Simulation summary

Q: What does HSE06 give for LaAg2GaS4 (I-4, no. 82)?
A: The lowest optical-branch frequency at the BZ center (negative for an imaginary mode) is 32.98 cm⁻¹.

Task: estimate the HSE06 result for In4NAs3 (Amm2, no. 38) (-2.25% biaxial strain in the (001) plane, other dimensions held).
Answer: DOS within ~0.2 eV of EF 0.078 states/eV per atom, E_strain 12.11 meV/atom and average in-plane stress (σxx + σyy)/2 (tensile > 0) -3.621 GPa